Simulation summary

According to r2SCAN+SOC, V2Ta3Nb2C7 [R3m] has a density of states within about 0.4 eV of the Fermi energy of 0.383 states/eV per atom.
According to PBEsol, Pt$_{5}$Fe$_{3}$ [#10] has a density of states within about 0.4 eV of the Fermi energy of 0.872 states/eV per atom and a largest on-site spin moment of 3.098 μ_B.
According to WC, a neutral Sc-on-Zn antisite in Sc3CuZn3Si2 [P31m] (27-atom cell) has a density of states within about 0.4 eV of the Fermi energy of 0.425 states/eV per atom.
According to vdW-DF2, Zr6NbBi [Amm2] has a density of states within about 0.4 eV of the Fermi energy of 1.368 states/eV per atom.
At the optPBE-vdW level, a vanadium-on-Ti substitution in Ti$_{3}$Zr$_{3}$GeSi$_{2}$ [#157] (1 in 9) shows a density of states within about 0.4 eV of the Fermi energy of 0.765 states/eV per atom.
According to r2SCAN-L, ZrY$_{3}$As$_{4}$ [#65] has a density of states within about 0.4 eV of the Fermi energy of 0.269 states/eV per atom.
According to PBEsol+D3(BJ), Zn$_\text{Ga}$ (10-fold site) in Ga$_{4}$Ag$_{6}$Ca [#187] (12.5% Zn) has a density of states within about 0.4 eV of the Fermi energy of 0.352 states/eV per atom.
According to LDA, L12 VNi3 [Pm-3m] has a density of states within about 0.4 eV of the Fermi energy of 1.258 states/eV per atom, a spin polarisation in the vicinity of the Fermi level of 45.55 % and a largest on-site spin moment of 0.822 μ_B.
According to HSE12s, FeAl2 [Fd-3m] has a density of states within about 0.4 eV of the Fermi energy of 0.291 states/eV per atom.
At the r2SCAN level, Sc$_{10}$Sb$_{5}$As$_{3}$Se$_{2}$ [#6] shows a density of states within about 0.4 eV of the Fermi energy of 0.301 states/eV per atom and a mixing enthalpy with respect to I4/m Sc$_{5}$Sb$_{4}$Se and I4/m Sc$_{5}$As$_{4}$Se of 24.96 meV atom⁻¹.
According to PBEsol, a neutral B interstitial in TaCuGe2 [P4/nmm] (32-atom cell) has a density of states within about 0.4 eV of the Fermi energy of 0.276 states/eV per atom.
According to rev-vdW-DF2, N$_\text{C}$ (next to 4 Si) in TiTa$_{2}$Si$_{2}$C$_{5}$ [#156] (1 in 15) has a density of states within about 0.4 eV of the Fermi energy of 0.386 states/eV per atom.